Crystal	Symmetry	Theory	Calculated band gap [eV]
Sr2InPO6	Fm-3m	HSE06@PBE	3.3